{"formula": "reaction Pt(CH₃)₂(CO)₂* → Pt(CH₂)(CH₃)(CO)₂* + H* on Si-terminated PtSi(011) (axes b < a < c) precovered with 5.7 I per nm²", "case": "lateral cell area: 1.58 nm²", "xc": "optB88-vdW//rev-vdW-DF2", "remark": "the same calculation in rev-vdW-DF2 missed its lab check on clean surfaces' barriers; the surface itself rearranges", "activation barrier from the adsorbed reactant [eV]": 2.63, "energy of the transition state relative to the gas-phase reactant [eV]": 2.03}
{"formula": "Rh atom inserted into amorphous Ta₃N₅", "case": "q = -1, average of the lowest-energy sites of the cells", "xc": "r²SCAN", "remark": "a learned potential made the glass; charge or spin leaves the guest in some cells", "Bader charge of Rh [e]": 0.24, "net spin moment [μB]": 0.0}
{"formula": "Ta2C", "sg": "P-3m1", "case": "dissolved Nb, rich limits set by the pure elements or spontaneous vacancies, ignoring other compounds", "xc": "PBEsol on r²SCAN geometries", "remark": "the same calculation in r2SCAN missed its lab check", "equilibrium activation energy of diffusion by Ta vacancies, from its most stable site (Ta-rich) [eV]": 8.79, "equilibrium activation energy of diffusion by Ta vacancies, from its most stable site (C-rich) [eV]": 7.79}
{"formula": "amorphous In-Ga mixed oxide with a molar In-to-Ga ratio of 1:2", "case": "In atom (bonded to 5 O; 3.57 Å from the defect) at an O vacancy holding two H (charge +2; as one H on metal and a hydroxyl; the missing O was bonded to 2 Ga; nearest metals Ga at 1.8 Å, Ga at 2.0 Å, Ga at 2.7 Å, In at 3.3 Å and In at 3.5 Å)", "xc": "r²SCAN", "remark": "such values missed their lab check, which had only other elements; a learned potential made the glass", "quadrupole coupling C_Q of ¹¹⁵In [MHz]": -244, "field-gradient asymmetry η": 0.81}